Calculations on tetragonal ScBaTe2F (P4/mmm, No. 123) with r²SCAN yield a ΔH_f of -2.42 eV atom⁻¹.
With SG4, we obtain for HgMg2Te3 (Imm2) an effective mass of electrons of 0.12 m_0.
Calculations on rhombohedral Ge7Si6C (R3m, No. 160) with MACE-MPA-0 (machine-learned potential) yield an elastic stiffness constant C44 of 35.15 GPa, a ν_VRH of 0.277, a Vickers hardness predicted by an empirical model of 5.942 GPa, a longitudinal wave velocity of the polycrystalline aggregate of 5.654 km s⁻¹, a S-wave velocity of the polycrystalline material of 3.141 km s⁻¹ and a θ_D from the mean sound velocity of 380.6 K.
Calculations on LiTiPb2O6 (R3) (+1.5% uniaxial strain along [1-100]) with r²SCAN yield a mean transverse strain ε_trans of -0.447 %.